Simulation summary

Formula, Symmetry, observed, Functional, Remark, Result
Na3Mn2SbO6, C2/m, -, hybrid DFT (HSE06), -, ε∞ 3.29; real part of the refractive index 1.81; birefringence magnitude 0.182; reflectance in the transparent region below the gap 0.084; electronic polarisability 14.5 Å³ per formula unit
AgCuAl2Te4, I-4, -, r2SCAN and r2SCAN+rVV10, -, ε∞ 8.18; ionic contribution to the dielectric constant 1.64; real part of the refractive index 2.86; birefringence magnitude 0.014; reflectance in the transparent region below the gap 0.232; electronic polarisability 38.5 Å³ per formula unit
InBa2SbTe5, Pnma, -, r2SCAN and r2SCAN+rVV10, -, ε∞ 10.3; ionic contribution to the dielectric constant 28.3; real part of the refractive index 3.21; birefringence magnitude 0.606; reflectance in the transparent region below the gap 0.275; electronic polarisability 58.7 Å³ per formula unit
RbOH·H2O, Cmc21, -, hybrid DFT (HSE06), -, ε∞ 2.25; real part of the refractive index 1.50; birefringence magnitude 0.054; reflectance in the transparent region below the gap 0.040; electronic polarisability 4.84 Å³ per formula unit
ZnPtTeO6, P42nm, -, DFT (r2SCAN), -, ε∞ 6.36; ionic contribution to the dielectric constant 5.75; real part of the refractive index 2.52; birefringence magnitude 0.248; reflectance in the transparent region below the gap 0.187; electronic polarisability 15.1 Å³ per formula unit
VCaSeO6, P-31c, -, hybrid DFT (HSE06), -, ε∞ 3.95; real part of the refractive index 1.99; birefringence magnitude 0.354; reflectance in the transparent region below the gap 0.109; electronic polarisability 12.6 Å³ per formula unit
Cs3CdBr5, I4/mcm, -, hybrid DFT (HSE06), -, ε∞ 2.86; real part of the refractive index 1.69; birefringence magnitude 0.009; reflectance in the transparent region below the gap 0.066; electronic polarisability 32.1 Å³ per formula unit
pre-perovskite TiPbO3, I4/m, "TiPbO3 (P4mm): electronic permittivity = 6.25; TiPbO3 (tetragonal, P4mm): refractive index = 2.75 (at 589 nm)", hybrid DFT (HSE06), -, ε∞ 4.92; real part of the refractive index 2.22; birefringence magnitude 0.005; reflectance in the transparent region below the gap 0.143; electronic polarisability 9.95 Å³ per formula unit
SrTeO3, P21/c, -, DFT (r2SCAN), -, ε∞ 3.45; ionic contribution to the dielectric constant 5.77; real part of the refractive index 1.86; birefringence magnitude 0.117; reflectance in the transparent region below the gap 0.090; electronic polarisability 9.22 Å³ per formula unit
Ba3BN3, P4/mmm, -, DFT (r2SCAN), has imaginary modes, ε∞ 5.66; real part of the refractive index 2.38; birefringence magnitude 0.477; reflectance in the transparent region below the gap 0.167; electronic polarisability 21.4 Å³ per formula unit; highest LO frequency of the IR-active modes 1704 cm⁻¹
FeGeS, P21/c, -, DFT (r2SCAN), -, ε∞ 21.1; ionic contribution to the dielectric constant 12.7; real part of the refractive index 4.59; birefringence magnitude 0.408; reflectance in the transparent region below the gap 0.413; electronic polarisability 8.72 Å³ per formula unit
tantalum manganese ruthenium germanide (TaMnRuGe), F-43m, -, hybrid DFT (HSE06), -, ε∞ 19.7; real part of the refractive index 4.44; birefringence magnitude 0.000; reflectance in the transparent region below the gap 0.400; electronic polarisability 11.3 Å³ per formula unit